First-principles data

SbS2 (C2/m) was studied in r²SCAN+D4, where its E_f(V_S) at the surface equals 0.16 eV.